First-principles data

Calculations on an N atom (in C8H24N4O3Ta; bonded to 2 C and Ta; accepting an H bond from O; N-C 1.46 Å, N-Ta 1.99 Å) of the adsorbed product of the step O-Ta(NMe2)4* + O3 → O-Ta(NMe2)3(NMeCH2-OOOH)* (earlier: Ta(NMe2)5 binds at O-H and loses NMe2 as HNMe2) on α-cristobalite SiO$_2$(101) with 4.9 Q³ silanols/nm² (areal coverage of 0.61 per square nanometer) with r2SCAN+rVV10 (remark: the product may have lower forms) yield a d(H···A) of the H-bond accepted from O of 1.88 Å and a vertical distance above the highest heavy atom of the adsorbate-free surface of 1.9 Å.